Calculated properties

When MgHgTe2 (space group No. 122) (P = 1 GPa) is calculated with PBEsol, the lowest zone-centre optic mode frequency (negative when imaginary) is 22.55 cm⁻¹. When pyrite-type silicon dioxide (P = 3 GPa) is calculated with AM05, the lowest zone-centre optic mode frequency (negative when imaginary) is 322.7 cm⁻¹, the average high-frequency dielectric constant is 4.001, the static refractive index n(0) averaged over directions is 2.000 and the birefringence Δn (n_e − n_o) is 0.000. Experimentally, SiO2 (quartz, P3121) at ambient pressure has a refractive index of 1.5418 (at 656.3 nm, 293 K) and a size of the birefringence of 0.009 (amethyst quartz). Experimentally, SiO2 (α-quartz, P3121) at ambient pressure has an electronic permittivity of 2.4. We ran HSE06 on Hf2CoCu (space group No. 225) and found that its mean atomic volume is 16 Å^3/atom. When ZnTaN2 (space group No. 123) is calculated with HSE06, the DOS within ~0.2 eV of E_F is 0.162 states/eV per atom and the mean Fermi velocity ⟨v_F⟩ is 9.856 10⁵ m/s. When Cd4Zn2SeS3Te2 (space group No. 5) ((001) biaxial strain, ε = -1.5%) is calculated with MACE-MPA-0 (machine-learned potential), the E(ε) − E(0) is 1.928 meV atom⁻¹ and the average in-plane normal stress (+ tensile, − compressive) is -0.739 GPa. We ran r²SCAN on LiLu2RuO6 (space group No. 14) (using the LiLa2RuO6 cell parameters) (remark: doubtful: differences from other cells or methods may come from unequal k-meshes, smearings or other settings) and found that its max. atomic spin moment m_s is 1.833 Bohr magnetons. We ran r²SCAN on Al3B3As4Sb2 (space group P3m1) (+1.5% biaxial strain in the (0001) plane) and found that its mean atomic volume is 20 Å^3/atom. When Rb2MgSiO4 (space group No. 121) is calculated with MACE-MPA-0 (machine-learned potential), the mean atomic volume is 17 Å^3/atom. We ran WC on Ca3SbBr3 (space group No. 221) and found that its calculated electronic band gap is 1.6 eV. We ran PBEsol on IrRh2 (space group No. 164) and found that its bulk resistivity at room temperature is 5 μΩ·cm. When AuCu2In (space group I-4m2) is calculated with PET-OMat-S (machine-learned potential) (remark: without LO-TO splitting), the highest Γ-point phonon frequency is 169 cm⁻¹. We ran HSEsol on InAl2 (space group No. 139) and found that its calculated electronic band gap is 0.0 eV. When V2CuS4 (space group Imm2) is calculated with r²SCAN+D3(BJ)-ATM, the mean atomic volume is 18 Å^3/atom. We ran PBEsol on SnGe4SSe4 (space group No. 160) (-1% uniaxial deformation along [0001]) (remark: doubtful: it relaxed to a cell whose proportions differ from the given one's by over 8%) and found that its mean atomic volume is 22 Å^3/atom. We ran LDA on zincblende aluminium nitride (sheared by +1.2% between the [001] and [110] axes) and found that its calculated electronic band gap is 3.2 eV. Experiment gives unstrained AlN (zincblende, F-43m) a band gap of 5.4 eV (0 K). When CsRbS2 (space group No. 26) is calculated with PBEsol, the static dielectric constant is 8.